PBEsol predicts that Tl displaced from its lattice site in InP at −1.6% strain has a Frenkel energy of 4.65 eV and a relaxation volume ΔV per pair of -12.8 Å3.
PBEsol predicts that Cd displaced from its lattice site in GaN at −2% strain has a Frenkel energy of 10.5 eV and a relaxation volume ΔV per pair of 13.6 Å3.